DFT results

Crystal & Symmetry & Case & Theory & Result \\
\hline
trigonal YSc2N3 & P-3m1, no. 164 & -1.6% biaxial strain in the (0001) plane & DFT (PBE) & energy relative to the unstrained cell 8.967 meV/atom; mean in-plane stress, positive in tension -7.127 GPa \\
Ge3C & P3m1 & - & DFT (PBE) & volume 19 Å³/atom \\